When WF6 on the clean rutile GeO2(110) surface (coverage 0.93 per nm², intact) is calculated with r2SCAN+rVV10 (remark: not checked against measurements; partly dissociated, with a bond stretched by over 18%; depends on the slab's thickness), the energy of adsorption, negative when adsorption is favorable is -1.01 eV.
When CH2NH adsorbed on Al/Cu-terminated θ-CuAl2(101) is calculated with RPBE//rev-vdW-DF2 (remark: the same calculation in rev-vdW-DF2 missed its lab check), the Ead (negative = bound) is -0.96 eV and the E_form (ref. CH4(g), NH3(g), H2(g)) is 1.50 eV.
When Co(tmeda)Cl2 adsorbed on Si-terminated CoSi2(111) precovered with 8.1 Cl per nm² (1.49 nm² cell, tmeda: tetramethylethylenediamine) is calculated with r2SCAN+rVV10//rev-vdW-DF2 (remark: the same calculation in rev-vdW-DF2 missed its lab check on clean surfaces; the surface itself rearranges), the Ead (negative = bound) is -0.91 eV.
When chd adsorbed on Mo(110) precovered with 1.7 C6H6 per nm² (1.75 nm² cell, chd: 1,3-cyclohexadiene) is calculated with optB88-vdW//rev-vdW-DF2 (remark: the same calculation in rev-vdW-DF2 missed its lab check on clean surfaces), the Ead (negative = bound) is -2.30 eV.
We ran RPBE//rev-vdW-DF2 on Si2Cl6 adsorbed on Si-terminated TaSi2(10-12) precovered with 6.5 CH3O per nm² (1.53 nm² cell) (remark: the same calculation in rev-vdW-DF2 missed its lab check on clean surfaces) and found that its Ead (negative = bound) is 0.26 eV and its ΔΔE_ads vs. clean surface (positive = weaker binding) is -0.16 eV.
We ran RPBE-D3//r2SCAN+rVV10 on PH3 adsorbed on Si(111), with one F on each top Si atom (coverage 0.87 per nm², intact) (remark: not checked against measurements; an idealized termination) and found that its energy of adsorption, negative when adsorption is favorable is -0.04 eV.
We ran RPBE-D3//r2SCAN+rVV10 on B2H6 adsorbed on GaN(0001), with OH on three in four of the top Ga atoms and H2O on the rest (coverage 0.95 per nm², intact) (remark: not checked against measurements; the slab has an unscreened polarization field; the surface is metastable, as it has a lower form; at best metastable, as a reacted form is lower in r2SCAN+rVV10) and found that its energy of adsorption, negative when adsorption is favorable is -0.28 eV.
When NH2 on hexagonal La2O3(0001) fluorinated to 15.0 F per nm² (coverage 0.83 per nm², intact) is calculated with RPBE-D3//r2SCAN+rVV10 (remark: not checked against measurements; one of several forms of this termination; the surface is metastable, as it has a lower form), the energy of adsorption, negative when adsorption is favorable is -0.59 eV.
We ran RPBE//rev-vdW-DF2 on Mo(CO)6 on Si-terminated tetragonal MoSi2(112) with 6.1 preadsorbed Cl atoms per nm² (1.65 nm² cell) (remark: the same calculation in rev-vdW-DF2 missed its lab check on clean surfaces; the surface itself rearranges; the search may have missed a lower arrangement of the layer; may include a further rebuilding of the surface) and found that its Ead (negative = bound) is 0.32 eV.
When Rh(CH2CHCH2)3 adsorbed on O-precovered Rh(211) with 7.9 O atoms per nm² (1.78 nm² cell) is calculated with r2SCAN+rVV10//rev-vdW-DF2 (remark: the same calculation in rev-vdW-DF2 missed its lab check on clean surfaces; the slab's lower magnetic state isn't used), the Ead (negative = bound) is -2.52 eV.
We ran RPBE//rev-vdW-DF2 on SiH3Cl on Si-terminated NiSi2(111) with 5.2 preadsorbed CH2CHCH2 per nm² (1.15 nm² cell) (remark: the same calculation in rev-vdW-DF2 missed its lab check on clean surfaces; the surface itself rearranges; the layer has a lower arrangement that the search missed; the search may have missed a lower arrangement of the layer) and found that its Ead (negative = bound) is 0.15 eV and its ΔΔE_ads vs. clean surface (positive = weaker binding) is 0.00 eV.
When InMe3 adsorbed on bare Ge(111), with adatoms and rest atoms (2×2) (coverage 0.60 per nm², intact) is calculated with rev-vdW-DF2//r2SCAN+rVV10 (remark: the same calculation in r2SCAN+rVV10 missed its lab check; at best metastable, as a reacted form is lower in r2SCAN+rVV10), the energy of adsorption, negative when adsorption is favorable is -0.76 eV.